First-principles data

the aqueous oxidation of the Si-Si bond of SiH2(OH)-SiH2PH2 (a cluster model of phosphorus-doped silicon) by H2O2, 3 further explicit waters, etchant at 1 mol/L, multistep oxidation | DLPNO-CCSD(T)/CBS//B3LYP-D4 plus ωB97M-V/SMD solvation (remark: this method missed its lab check) | Gibbs free energy of activation ΔG‡ at 25 °C for the greatest climb from the reactants or any previously reached minimum: 95.8 kJ mol⁻¹ | log10 of the per-bond transition state theory rate in s⁻¹ at 25 °C in 1 M etchant: -4.0
the aqueous cleavage of the Si-N bond of SiH3-NHSiH3 (a cluster model of hydrogen-rich nitride or polysilazane) by H3PO4, 3 further explicit waters, etchant at 1 mol/L, direct path with no adduct | ωB97M-V/SMD//B3LYP-D4 (remark: this method missed its lab check; ωB97M-V's Si-N barriers are far below those from measured etch rates) | Gibbs free energy of activation ΔG‡ at 25 °C for the greatest climb from the reactants or any previously reached minimum: 55.2 kJ mol⁻¹ | log10 of the per-bond transition state theory rate in s⁻¹ at 25 °C in 1 M etchant: 3.1 | common logarithm of the per-bond second-order rate constant k_2 in L mol⁻¹ s⁻¹ (Eyring theory, 25 °C, infinite dilution): 3.1
aqueous cleavage of the Si-N bond of Si(OPO(OH)2)(OH)2-NHSiH3 (a cluster model of nitride in phosphoric acid) by HF2⁻, extra explicit waters: 3, etchant: 1 M, mechanism: associative, path: alternative to the lowest found | LC-ωPBE-D3(BJ)/SMD//B3LYP-D4 (remark: this method missed its lab check; ωB97M-V's Si-N barriers are far below those from measured etch rates) | Gibbs free energy of activation ΔG‡ at 25 °C for the greatest climb from the reactants or any previously reached minimum: 31.1 kJ mol⁻¹
reaction SiHF2-SiH3 + F⁻ (Si-Si cleavage, aqueous, Si cluster model), 3 added explicit waters, c(etchant) = 1 mol/L, along the associative path | LC-ωPBE-D3(BJ)/SMD//B3LYP-D4 (remark: this method missed its lab check) | Gibbs free energy of activation ΔG‡ at 25 °C for the greatest climb from the reactants or any previously reached minimum: 83.6 kJ mol⁻¹ | log10 of the per-bond transition state theory rate in s⁻¹ at 25 °C in 1 M etchant: -1.8
aqueous-phase scission of the silicon–oxygen bond in Si(OH)3-OSiF3 (a molecular model for SiO2) by the F⁻ ion, 3 added explicit waters, c(etchant) = 1 mol/L, along the associative path | ωB97M-V/C-PCM//B3LYP-D4 (remark: this method missed its lab check) | Gibbs free energy of activation ΔG‡ at 25 °C for the greatest climb from the reactants or any previously reached minimum: 25.6 kJ mol⁻¹ | log10 of the per-bond transition state theory rate in s⁻¹ at 25 °C in 1 M etchant: 8.3
water attack on the SiN_x model cluster Si(NH2)2F-N(SiH3)2 in the aqueous phase with rupture of the Si–N bond, pure water, 3 explicit water molecules added, associative alternative to the lowest pathway identified | LC-ωPBE-D3(BJ)/SMD//B3LYP-D4 (remark: this method missed its lab check; ωB97M-V's Si-N barriers are far below those from measured etch rates) | Gibbs free energy of activation ΔG‡ at 25 °C for the greatest climb from the reactants or any previously reached minimum: 70.5 kJ mol⁻¹
aqueous Ge(OH)F2-OGe(OH)3 + HF reaction (Ge–O cleavage, GeO2 cluster model), extra explicit waters: 3, etchant: 1 M, mechanism: associative, path: alternative to the lowest found | ωB97M-V/SMD//B3LYP-D4 (remark: this method missed its lab check) | Gibbs free energy of activation ΔG‡ at 25 °C for the greatest climb from the reactants or any previously reached minimum: 46.6 kJ mol⁻¹
aq. HO2⁻ oxidation of SiF3-GeH3 (Si-Ge bond, cluster model for SiGe), stepwise oxidation mechanism, 3 additional explicit waters, etchant concentration 1 mol/L | ωB97M-V/C-PCM//B3LYP-D4 (remark: this method missed its lab check; ωB97M-V's barriers for Ge and SiGe are far above those from measured etch rates) | Gibbs free energy of activation ΔG‡ at 25 °C for the greatest climb from the reactants or any previously reached minimum: 42.8 kJ mol⁻¹ | log10 of the per-bond transition state theory rate in s⁻¹ at 25 °C in 1 M etchant: 5.3
the aqueous cleavage of the Ta-N bond of TaO(OH)2-NHTaO(OH)2 (a cluster model of the oxidised surface of a nitride of Ta) by H3PO4, 3 further explicit waters, etchant at 1 mol/L, a path on which the metal first binds the new group | PBE0-D3(BJ)/SMD//B3LYP-D4 (remark: this method missed its lab check; the metal has fewer neighbors than in many solids, so may react far more easily than its film; the metal may hold too few waters; ωB97M-V's barriers on metals are below measured ones; forms with a further bridge, which can be much lower, were left out) | activation free energy at 25 °C (largest rise from the reactants or any earlier minimum, on or off the pathway): 60.6 kJ mol⁻¹ | log10 of the per-bond transition state theory rate in s⁻¹ at 25 °C in 1 M etchant: 2.2
oxidative attack of peracetic acid on the Ge–Sn bond of GeF3–SnH3 (a cluster mimicking GeSn) in aqueous medium, extra explicit H2O: 3, etchant: 1 mol/L, path: alternative to lowest found, mechanism: multistep oxidation | PBE0-D3(BJ)/SMD//B3LYP-D4 (remark: this method missed its lab check; rough, as a constrained structure stands in for a saddle) | Gibbs free energy of activation ΔG‡ at 25 °C for the greatest climb from the reactants or any previously reached minimum: 74.9 kJ mol⁻¹
oxidative attack of H2O2 on the Ge–Ge bond of the SiGe model cluster GeH(GeH3)(SiH3)-GeH3 in aqueous solution, etchant conc. 1 M, single-step oxidation, 3 added explicit H₂O | LC-ωPBE-D3(BJ)/SMD//B3LYP-D4 (remark: this method missed its lab check; B3LYP-D4 and ωB97M-V disagree, so the saddle may be misplaced; ωB97M-V's barriers for Ge and SiGe are far above those from measured etch rates) | Gibbs free energy of activation ΔG‡ at 25 °C for the greatest climb from the reactants or any previously reached minimum: 214.0 kJ mol⁻¹ | log10 of the per-bond transition state theory rate in s⁻¹ at 25 °C in 1 M etchant: -24.7
H3PO4-aided breaking of the Si-Si bond by H2O under aqueous conditions in silicon modeled as the cluster SiH2(SiH3)-SiH3, with 3 extra explicit water molecules and 1 M etchant, via a direct route with no adduct, other than the lowest route identified | r2SCAN-D4/SMD//B3LYP-D4 (remark: this method missed its lab check) | Gibbs free energy of activation ΔG‡ at 25 °C for the greatest climb from the reactants or any previously reached minimum: 152.3 kJ mol⁻¹
Ga-Sb bond oxidation in an aqueous medium with H2O2 as the oxidizing agent (GaSb represented by a GaCl2(H2O)-SbH2 cluster), stepwise oxidation mechanism, 3 additional explicit waters, etchant concentration 1 mol/L | LC-ωPBE-D3(BJ)/SMD//B3LYP-D4 (remark: this method missed its lab check; B3LYP-D4 and ωB97M-V disagree, so the saddle may be misplaced; the metal has fewer neighbors than in many solids, so may react far more easily than its film; the metal may hold too few waters; ωB97M-V's barriers on metals are below measured ones) | Gibbs free energy of activation ΔG‡ at 25 °C for the greatest climb from the reactants or any previously reached minimum: 125.0 kJ mol⁻¹ | log10 of the per-bond transition state theory rate in s⁻¹ at 25 °C in 1 M etchant: -9.1
Si-Si cleavage step of SiGe etching by aqueous HF (modeled with the SiH2(OH)-Si(SiH3)2GeH3 cluster), 3 added explicit waters, c(etchant) = 1 mol/L, along the associative path | PBE0-D3(BJ)/SMD//B3LYP-D4 (remark: this method missed its lab check) | Gibbs free energy of activation ΔG‡ at 25 °C for the greatest climb from the reactants or any previously reached minimum: 60.5 kJ mol⁻¹ | log10 of the per-bond transition state theory rate in s⁻¹ at 25 °C in 1 M etchant: 2.2
aqueous Zr(OH)2F-OZr(OH)3 + HF reaction (Zr–O cleavage, ZrO2 cluster model), 3 extra explicit H2O, [etchant] = 1 M, incoming ligand coordinates to the metal first | r2SCAN-D4/SMD//B3LYP-D4 (remark: this method missed its lab check; another path, with a much lower barrier, may be taken instead; the metal has fewer neighbors than in many solids, so may react far more easily than its film; the metal may hold too few waters; ωB97M-V's barriers on metals are below measured ones; forms with a further bridge, which can be much lower, were left out) | Gibbs free energy of activation ΔG‡ at 25 °C for the greatest climb from the reactants or any previously reached minimum: 33.0 kJ mol⁻¹ | log10 of the per-bond transition state theory rate in s⁻¹ at 25 °C in 1 M etchant: 7.0
splitting of SiH3-OH at its Si-O bond by H3PO4 with water as the solvent, 3 added explicit waters, c(etchant) = 1 mol/L, along the associative path | PBE0-D3(BJ)/SMD//B3LYP-D4 (remark: this method missed its lab check) | Gibbs free energy of activation ΔG‡ at 25 °C for the greatest climb from the reactants or any previously reached minimum: 54.8 kJ mol⁻¹ | log10 of the per-bond transition state theory rate in s⁻¹ at 25 °C in 1 M etchant: 3.2
the aqueous cleavage of the Si-Si bond of SiH2(OH)-SiH3 (a cluster model of silicon) by water, 3 further explicit waters, in pure water, direct path with no adduct | ωB97M-V/C-PCM//B3LYP-D4 (remark: this method missed its lab check) | Gibbs free energy of activation ΔG‡ at 25 °C for the greatest climb from the reactants or any previously reached minimum: 110.2 kJ mol⁻¹ | log10 of the Eyring rate constant per bond (s⁻¹) in pure water at 25 °C: -6.5
H3O⁺-assisted cleavage of the Y–O bond by HF in water for the Y(OH)2(H2O)-OY(OH)2(H2O) cluster model of Y2O3, etchant conc. 1 M, its parts pre-associated, 3 added explicit waters, alternate to the lowest path located, metal takes up the entering group first | ωB97M-V/C-PCM//B3LYP-D4 (remark: this method missed its lab check; the metal has fewer neighbors than in many solids, so may react far more easily than its film; the metal may hold too few waters; ωB97M-V's barriers on metals are below measured ones; forms with a further bridge, which can be much lower, were left out) | Gibbs free energy of activation ΔG‡ at 25 °C for the greatest climb from the reactants or any previously reached minimum: 68.0 kJ mol⁻¹
H3O⁺-assisted cleavage of the Si–O bond by H3PO4 in water for the Si(OH)2F-OSiH3 cluster model of SiO2, associative mechanism, not the lowest pathway located, 3 additional explicit waters, preformed etchant complex at 1 mol/L | r2SCAN-D4/SMD//B3LYP-D4 (remark: this method missed its lab check) | Gibbs free energy of activation ΔG‡ at 25 °C for the greatest climb from the reactants or any previously reached minimum: 56.9 kJ mol⁻¹
Si–O bond cleavage in Si(OH)3-OSi(OH)3 (a cluster model of SiO2) by HF2⁻ in aqueous solution, extra explicit waters: 4, etchant: 1 M, mechanism: associative, path: alternative to the lowest found | ωB97M-V/SMD//B3LYP-D4 (remark: this method missed its lab check) | Gibbs free energy of activation ΔG‡ at 25 °C for the greatest climb from the reactants or any previously reached minimum: 42.8 kJ mol⁻¹
reaction in water in which the HO2⁻ anion oxidizes the Si–H bond of Si(OH)F2-H, stepwise oxidation mechanism, 3 additional explicit waters, etchant concentration 1 mol/L | ωB97M-V/C-PCM//B3LYP-D4 (remark: this method missed its lab check; probably too high, as this functional overestimates saddles with a long O-O bond) | activation free energy at 25 °C (largest rise from the reactants or any earlier minimum, on or off the pathway): 84.0 kJ mol⁻¹ | log10 of the per-bond transition state theory rate in s⁻¹ at 25 °C in 1 M etchant: -1.9
H3PO4-aided aqueous reaction of water with the SiO2 model cluster Si(OH)3-OSiH3 that breaks the Si–O bond, extra explicit waters: 3, etchant: 1 M, mechanism: associative, path: alternative to the lowest found | DLPNO-CCSD(T)/CBS//B3LYP-D4 plus ωB97M-V/SMD solvation (remark: this method missed its lab check) | Gibbs free energy of activation ΔG‡ at 25 °C for the greatest climb from the reactants or any previously reached minimum: 95.5 kJ mol⁻¹
aqueous-phase, H2PO4⁻-mediated Si–N hydrolysis of the SiN_x cluster model Si(NHSiH3)2F-NHSiH3, extra explicit waters: 3, etchant: 1 M, mechanism: associative, path: alternative to the lowest found | r2SCAN-D4/SMD//B3LYP-D4 (remark: this method missed its lab check; ωB97M-V's Si-N barriers are far below those from measured etch rates) | Gibbs free energy of activation ΔG‡ at 25 °C for the greatest climb from the reactants or any previously reached minimum: 40.0 kJ mol⁻¹
Si–Si bond rupture on H₂O attack in aqueous medium (silicon represented by the cluster SiH2(OH)–SiH(SiH3)2), neat H₂O, direct path not via an adduct, 3 added explicit H₂O | ωB97M-V/C-PCM//B3LYP-D4 (remark: this method missed its lab check) | Gibbs free energy of activation ΔG‡ at 25 °C for the greatest climb from the reactants or any previously reached minimum: 91.3 kJ mol⁻¹ | log10 of the Eyring rate constant per bond (s⁻¹) in pure water at 25 °C: -3.2